DFT results

Q: What does r²SCAN give for SmPdTl (space group P-62m)?
A: The bare intraband plasma frequency ħω_p is 3.42 eV, the lowest bare plasma energy over all polarisations is 2.76 eV, the energy of the lowest plasmon mode is 11.31 eV, the solar absorptivity of the opaque material is 45 %, the luminous transmittance T_lum for a 10 nm thin film is 26 % and the spectral width of the hyperbolic regime is 0.00 eV.

Q: What does r²SCAN give for ThMg3Rh4 (space group R-3m)?
A: The bare intraband plasma frequency ħω_p is 3.41 eV, the lowest bare plasma energy over all polarisations is 2.37 eV, the energy of the lowest plasmon mode is 14.56 eV, the solar absorptivity of the opaque material is 43 %, the luminous transmittance T_lum for a 10 nm thin film is 18 % and the spectral width of the hyperbolic regime is 0.00 eV.

Q: What does r²SCAN give for Sr3LaPd4 (space group P4/mmm)?
A: The bare intraband plasma frequency ħω_p is 3.87 eV, the lowest bare plasma energy over all polarisations is 3.53 eV, the energy of the lowest plasmon mode is 9.80 eV, the −ε_1/ε_2 at 633 nm is 0.37, the solar absorptivity of the opaque material is 44 % and the luminous transmittance T_lum for a 10 nm thin film is 35 %.

Task: estimate the r²SCAN result for Sc6NiRh (space group I4/mmm).
Answer: bare intraband plasma frequency ħω_p 3.17 eV, lowest bare plasma energy over all polarisations 2.43 eV, energy of the lowest plasmon mode 12.67 eV, −ε_1/ε_2 at 633 nm 0.12, solar absorptivity of the opaque material 46 % and luminous transmittance T_lum for a 10 nm thin film 38 %

Q: What does r²SCAN give for Y6Ir5 (space group Immm)?
A: The bare intraband plasma frequency ħω_p is 3.97 eV, the lowest bare plasma energy over all polarisations is 3.53 eV, the energy of the lowest plasmon mode is 11.21 eV, the −ε_1/ε_2 at 633 nm is 0.58, the solar absorptivity of the opaque material is 40 % and the luminous transmittance T_lum for a 10 nm thin film is 43 %.

Task: estimate the r²SCAN result for ErPd3S4 (space group Pm-3n).
Answer: bare intraband plasma frequency ħω_p 2.55 eV, energy of the lowest plasmon mode 19.73 eV, solar absorptivity of the opaque material 62 %, luminous transmittance T_lum for a 10 nm thin film 34 % and mean interband ε″ (800–2500 nm) 7.4

Q: What does r²SCAN give for SrLaMg4Pt2 (space group Amm2)?
A: The bare intraband plasma frequency ħω_p is 3.13 eV, the lowest bare plasma energy over all polarisations is 2.31 eV, the energy of the lowest plasmon mode is 10.25 eV, the −ε_1/ε_2 at 633 nm is 0.38, the solar absorptivity of the opaque material is 38 % and the luminous transmittance T_lum for a 10 nm thin film is 32 %.

Q: What does r²SCAN give for SrMg3Rh (space group Pm-3m)?
A: The bare intraband plasma frequency ħω_p is 4.64 eV, the energy of the lowest plasmon mode is 9.34 eV, the solar absorptivity of the opaque material is 49 %, the luminous transmittance T_lum for a 10 nm thin film is 35 % and the mean interband ε″ (800–2500 nm) is 7.2.

Q: What does r²SCAN give for Sr5Zn4Ga (space group P4/mmm)?
A: The bare intraband plasma frequency ħω_p is 4.51 eV, the lowest bare plasma energy over all polarisations is 4.02 eV, the energy of the lowest plasmon mode is 9.64 eV, the −ε_1/ε_2 at 633 nm is 0.62, the solar absorptivity of the opaque material is 32 % and the luminous transmittance T_lum for a 10 nm thin film is 38 %.

Q: What does r²SCAN give for Zr2ZnGa2 (space group C2/m)?
A: The bare intraband plasma frequency ħω_p is 2.86 eV, the lowest bare plasma energy over all polarisations is 2.55 eV, the energy of the lowest plasmon mode is 15.67 eV, the solar absorptivity of the opaque material is 47 %, the luminous transmittance T_lum for a 10 nm thin film is 28 % and the spectral width of the hyperbolic regime is 0.00 eV.

Q: What does r²SCAN give for La2Pt4AgGa3 (space group P-4m2)?
A: The bare intraband plasma frequency ħω_p is 3.95 eV, the lowest bare plasma energy over all polarisations is 3.59 eV, the energy of the lowest plasmon mode is 12.47 eV, the −ε_1/ε_2 at 633 nm is 0.34, the solar absorptivity of the opaque material is 41 % and the luminous transmittance T_lum for a 10 nm thin film is 37 %.

Task: estimate the r²SCAN result for MgZn4 (space group Cmcm).
Answer: bare intraband plasma frequency ħω_p 7.19 eV, lowest bare plasma energy over all polarisations 5.70 eV, energy of the lowest plasmon mode 12.28 eV, −ε_1/ε_2 at 633 nm 1.2, solar absorptivity of the opaque material 16 % and luminous transmittance T_lum for a 10 nm thin film 11 %

Q: What does r²SCAN give for BaSr2LaPd (space group P4/mmm)?
A: The bare intraband plasma frequency ħω_p is 2.16 eV, the lowest bare plasma energy over all polarisations is 2.04 eV, the energy of the lowest plasmon mode is 8.05 eV, the −ε_1/ε_2 at 633 nm is 0.41, the solar absorptivity of the opaque material is 44 % and the luminous transmittance T_lum for a 10 nm thin film is 42 %.

Task: estimate the r²SCAN result for BaHgIn3 (space group I4mm).
Answer: bare intraband plasma frequency ħω_p 5.08 eV, lowest bare plasma energy over all polarisations 3.90 eV, energy of the lowest plasmon mode 9.70 eV, −ε_1/ε_2 at 633 nm 0.16, solar absorptivity of the opaque material 38 % and luminous transmittance T_lum for a 10 nm thin film 20 %

Q: What does r2SCAN+rVV10 give for La3CuN (space group P4/mbm)?
A: The bare intraband plasma frequency ħω_p is 3.23 eV, the lowest bare plasma energy over all polarisations is 2.75 eV, the energy of the lowest plasmon mode is 6.82 eV, the −ε_1/ε_2 at 633 nm is 0.41, the solar absorptivity of the opaque material is 43 % and the luminous transmittance T_lum for a 10 nm thin film is 38 %.

Q: What does r²SCAN give for Ti3ZnC (space group Cmcm)?
A: The bare intraband plasma frequency ħω_p is 3.06 eV, the lowest bare plasma energy over all polarisations is 1.87 eV, the energy of the lowest plasmon mode is 17.20 eV, the solar absorptivity of the opaque material is 48 %, the luminous transmittance T_lum for a 10 nm thin film is 31 % and the spectral width of the hyperbolic regime is 0.00 eV.

Task: estimate the r²SCAN result for BaNiIn (space group C2/m).
Answer: bare intraband plasma frequency ħω_p 3.08 eV, lowest bare plasma energy over all polarisations 1.81 eV, energy of the lowest plasmon mode 9.58 eV, −ε_1/ε_2 at 633 nm 0.26, solar absorptivity of the opaque material 44 % and luminous transmittance T_lum for a 10 nm thin film 38 %

Task: estimate the r²SCAN result for HoMn2Si2 (space group I4/mmm).
Answer: bare intraband plasma frequency ħω_p 3.35 eV, lowest bare plasma energy over all polarisations 3.21 eV, energy of the lowest plasmon mode 17.33 eV, solar absorptivity of the opaque material 48 %, luminous transmittance T_lum for a 10 nm thin film 28 % and spectral width of the hyperbolic regime 0.00 eV

Task: estimate the r²SCAN result for V4Cr3 (space group R-3m).
Answer: bare intraband plasma frequency ħω_p 4.62 eV, lowest bare plasma energy over all polarisations 4.40 eV, energy of the lowest plasmon mode 10.30 eV, −ε_1/ε_2 at 633 nm 0.01, solar absorptivity of the opaque material 37 % and luminous transmittance T_lum for a 10 nm thin film 14 %

Task: estimate the r²SCAN result for IrAg2Ga8 (space group C2/m).
Answer: bare intraband plasma frequency ħω_p 4.90 eV, lowest bare plasma energy over all polarisations 3.68 eV, energy of the lowest plasmon mode 14.40 eV, −ε_1/ε_2 at 633 nm 0.06, solar absorptivity of the opaque material 33 % and luminous transmittance T_lum for a 10 nm thin film 12 %

Task: estimate the r²SCAN result for CaPd6Zn5 (space group Cmmm).
Answer: bare intraband plasma frequency ħω_p 5.59 eV, lowest bare plasma energy over all polarisations 4.66 eV, energy of the lowest plasmon mode 11.32 eV, −ε_1/ε_2 at 633 nm 0.61, solar absorptivity of the opaque material 35 % and luminous transmittance T_lum for a 10 nm thin film 37 %

Q: What does r²SCAN give for Ag3Zn4Al2 (space group C2/m)?
A: The bare intraband plasma frequency ħω_p is 7.97 eV, the lowest bare plasma energy over all polarisations is 6.52 eV, the energy of the lowest plasmon mode is 11.62 eV, the −ε_1/ε_2 at 633 nm is 1.2, the solar absorptivity of the opaque material is 19 % and the luminous transmittance T_lum for a 10 nm thin film is 21 %.

Task: estimate the r2SCAN+rVV10 result for LaInAs (space group P4/nmm).
Answer: bare intraband plasma frequency ħω_p 4.68 eV, lowest bare plasma energy over all polarisations 2.23 eV, energy of the lowest plasmon mode 12.73 eV, solar absorptivity of the opaque material 49 %, luminous transmittance T_lum for a 10 nm thin film 44 % and spectral width of the hyperbolic regime 0.51 eV

Task: estimate the r²SCAN result for CuAmOTe (space group P4/nmm).
Answer: bare intraband plasma frequency ħω_p 1.50 eV, lowest bare plasma energy over all polarisations 0.57 eV, energy of the lowest plasmon mode 14.58 eV, solar absorptivity of the opaque material 72 %, luminous transmittance T_lum for a 10 nm thin film 78 % and spectral width of the hyperbolic regime 0.10 eV